Computed values

According to r2SCAN+rVV10, an α-In2Se3-type monolayer of In2SSe2 (S-In-Se-In-Se from the bottom) (the polar form is the one with its fourfold metal below, uniform polarization reversal at fixed lattice, starting with the fourfold metal below and sixfold above, s is the path length over all atoms) (remark: not checked against measurements) has a V(top vacuum) − V(bottom vacuum) at s = 2.63 Å of 0.22 V, a V(top vacuum) − V(bottom vacuum) at s = 3.04 Å of 0.72 V, a V(top vacuum) − V(bottom vacuum) at s = 3.43 Å of 1.03 V, a V(top vacuum) − V(bottom vacuum) at s = 3.81 Å of 1.28 V, a V(top vacuum) − V(bottom vacuum) at s = 4.2 Å of 1.45 V and a V(top vacuum) − V(bottom vacuum) at s = 4.58 Å of 1.54 V.